{"formula": "orthorhombic Na5PbO4", "sg": "Pmmn", "xc": "r²SCAN", "ΔE_f [eV atom⁻¹]": -1.36}
{"formula": "SrAg2F6", "sg": "P21/m", "xc": "r²SCAN", "hydrostatic pressure coefficient of the energy gap [meV/GPa]": -40.0, "calculated bandgap volume deformation potential α_V [eV]": 1.73, "calculated hydrostatic deformation potential of the lowest direct gap (dE/d ln V) [eV]": 0.76, "slope of ln(magnetic moment) vs. ln(volume)": 0.22, "bulk modulus [GPa]": 43.3}
{"formula": "Pd2Pt5Sn", "sg": "Pbam", "xc": "r²SCAN", "total DOS at the Fermi energy calculated with SOC [per eV per atom]": 0.77}
{"formula": "Cs6Po2O", "sg": "P-3m1", "xc": "r²SCAN+rVV10", "hole effective mass in the ab plane [m0]": 7.5, "hole mass parallel to the c-axis [m0]": 7.3}
{"formula": "FeGeO3", "sg": "C2/c", "xc": "r²SCAN+U shifted to the HSE06 gap", "refractive index in the long-wavelength limit": 1.86, "optical dielectric constant": 3.44, "index of refraction at 589 nm": 1.90, "Δn(λ → ∞)": 0.061, "birefringence at a wavelength of 589 nm": 0.066, "direct optical absorption onset E_onset at 1 μm⁻¹ [eV]": 3.60}
{"formula": "orthorhombic Ca2MgAl2", "sg": "Immm", "xc": "r²SCAN", "real part of the relative permittivity at 633 nm": -11, "imaginary part of the dielectric function at 633 nm": 11}
{"formula": "orthorhombic Mo3FeB3", "sg": "Cmcm", "xc": "r²SCAN", "Mo 4d PDOS at E_F (states/eV/Mo atom)": 0.59, "Fe 3d PDOS at E_F (states/eV/Fe atom)": 0.80, "B 2p PDOS at E_F (states/eV/B atom)": 0.077}
{"formula": "orthorhombic BaNiTiS3", "sg": "Cmcm", "xc": "r²SCAN", "elastic stiffness C11 [GPa]": 150, "elastic stiffness C12 [GPa]": 49.6, "elastic stiffness C13 [GPa]": 27.1, "elastic stiffness C22 [GPa]": 126, "elastic stiffness C23 [GPa]": 41.0, "elastic stiffness C33 [GPa]": 174}